| compound | system | observed | method | remark | result |
|---|---|---|---|---|---|
| diamond cubic Si | Ta interstitial, minimum-energy configuration at every charge state | Si (Fd-3m): defect level above the valence band 0.19 eV (single crystal, for Ta, double donor, interstitial Ta, DLTS) | r²SCAN | the spin is unsure | transition level above valence band (+2/+1) 0.03 eV; pressure coefficient of the transition level's height above the valence band (+2/+1) -15 meV/GPa; pressure coefficient of the transition level's depth below the conduction band (+2/+1) -2 meV/GPa |
| beta-Si3N4 | Si monovacancy, spin state with total moment 1 μB for defect charge -3 and 0 μB for defect charge -4 | - | HISS | an unsure charge correction; this method missed its lab check | transition level above valence band (-3/-4) 3.88 eV; transition level below conduction band (-3/-4) 2.75 eV |